formula, space group, system, functional, remark, result
single Ga atom adsorbed on clean AlN(10-10), -, -, transition-state theory on rev-vdW-DF2 with r²SCAN+rVV10's prefactor, the same calculation in r2SCAN+rVV10 missed its lab check on barriers, site-to-site jump frequency per path along the easiest direction at 25 °C 5.5e+09 s⁻¹; site-to-site jump frequency per path along the easiest direction at 100 °C 1.8e+10 s⁻¹; site-to-site jump frequency per path along the easiest direction at 250 °C 7.1e+10 s⁻¹
the transition state of the gas-phase protolysis RhF6 + HCOOH → Rh(HCOO)F5 + HF, -, "quartet path, step 3 of 3", ωB97X-D3(BJ), -, Rh-F bond length (bond that breaks during the reaction) 2.49 Å; Mayer bond order (MBO) of the Rh–F bond cleaved during the reaction 0.25; H-O bond length (bond that breaks during the reaction) 5.38 Å; Mayer bond order (MBO) of the H–O bond cleaved during the reaction 0.00; Rh-O bond distance (bond that forms during the reaction) 2.85 Å; Mayer bond order of the Rh–O bond formed in the reaction 0.11
4H-SiC, P63mc, "Mg on Si's site next to Sc on Si's site, 4H polytype, charge 0, spin 3/2, on the hexagonal site of Si and the quasi-cubic site of Si, about Cs symmetry, nucleus: C with 3 Si at 1.85 to 1.86 Å and 1 Mg at 2.11 Å, 3.29 Å from the atom with the most spin, mean of 2 alike", HSE06, the ground state is unsure, A(¹³C) principal value (smallest in magnitude) -0.60 MHz; intermediate-magnitude principal value of the ¹³C hyperfine tensor -1.13 MHz; largest-magnitude principal value of the ¹³C hyperfine tensor 38.9 MHz; core-polarization contribution to the ¹³C isotropic hyperfine coupling constant -16.0 MHz
one F atom on free-standing monolayer 1H-WS2 with one S vacancy in the upper face, -, where it lands from above, r²SCAN+rVV10, -, calculated band gap at Γ for a periodic sheet of 80 atoms 0.92 eV
baddeleyite (zirconium dioxide), -, "Nb substitutional on Zr adjacent to a C substitutional on O (Nb(Zr)–C(O)), charge state -2, total spin 1/2, O site with CN = 4 (avg. O–Zr 2.21 Å), point group ≈ C1", PBEsol on HSE06 geometries, -, total net spin on carbon atoms 0.01 electrons; total net spin on niobium atoms 0.54 electrons; total net spin on oxygen atoms 0.21 electrons; total net spin on zirconium atoms 0.23 electrons
amorphous InGaZnO4 with 6.9 OH per nm², -, "etch step *Zn + *OH + HF(g) + NH3(g) → *Zn-F + H2O(g) + NH3(g) (HF turning OH into H2O, with NH3 as the proton's relay, with its F going to Zn), 1.16 nm² cell", rev-vdW-DF2//r²SCAN+rVV10, "not checked against measurements; a higher saddle may lie on the way; one patch of a glass that a learned potential made; the product is barely a minimum; the saddle covers only a later part of the step; the saddle covers only part of the step; the surface is metastable, as it has a lower form", reverse activation energy from the adsorbed products 0.00 eV
F-43m AlSb host with oxygen incorporated at 1.56% of the antimony lattice positions (2.7×10²⁰ cm⁻³), -, "neutral dopant superlattice, lattice fixed at the undoped r2SCAN+rVV10 value, 3m site, without SOC", TASK on r²SCAN geometries, not checked against measurements; one dopant per cell can't show mixed charge states, number of free carriers per dopant atom in the host bands 0.00
Rh(111)/w-Al0.86Sc0.14N(0001)/Rh(111) capacitor in short circuit, -, "8 cation monolayers, alloy ordered with zigzag chains of the minor cation, misfit taken up by straining the fcc Rh, atomically abrupt interfaces, no domain walls, numbering starts at the interface with negative polarization charge", r²SCAN+rVV10, not checked against measurements, layer-resolved density of states at EF for cation layer 7 0.0087 per eV per cation; layer-resolved density of states at EF for cation layer 8 0.025 per eV per cation
amorphous gallium zinc oxide with an atomic Ga:Zn ratio of 1:1, -, "O atom (bonded to 3 Ga and 1 Zn; to 2 Ga and 1 Zn without the defect; 2.47 Å from the defect) at an O vacancy holding one H (charge -1; as H on metal; the missing O was bonded to 2 Ga and 1 Zn; nearest metals Zn at 1.7 Å, Ga at 1.9 Å, Zn at 2.5 Å, Zn at 3.0 Å and Ga at 3.1 Å)", r2SCAN, "such values missed their lab check; a learned potential made the glass; metals trap two of the electrons; includes a lasting rearrangement of the glass; the sign means little, as η is near 1", ¹⁷O quadrupolar coupling constant C_Q -3.63 MHz; electric-field-gradient (EFG) asymmetry η 0.93
the reaction H2O* + I* → HI* + OH* on Si/Ti-terminated Ti5Si3(0001), -, -, optB88-vdW//rev-vdW-DF2, "the same calculation in rev-vdW-DF2 missed its lab check; the program warned about an electronic state; only an estimate, as no saddle converged", activation barrier from reactants adsorbed at infinite separation 1.39 eV
the gas-phase abstraction Ni(EtCp)2 + CH3 → Ni(cyclo[C(CH2CH2)CHCHCHCH])(EtCp) + CH4, -, -, PW6B95-D3(BJ)//ωB97X-D3(BJ), the same calculation in ωB97M-V missed its lab check on activation energies; spin-contaminated, "Δ‡H at 298 K (doublet PES, referenced to separated reactants) 43.6 kJ/mol"
HfF4(-111) slab, -, "reaction Hf(C2H5)2* + F* + C2H6(g) → Hf(C2H5)3* + HF(g) at a top Hf atom (originally bonded to 6 F), simulation cell with a 1.78 nm² cross-section parallel to the surface", HSE06-D3(BJ)//r²SCAN+rVV10, not checked against measurements, reaction energy of the ligand uptake step 3.04 eV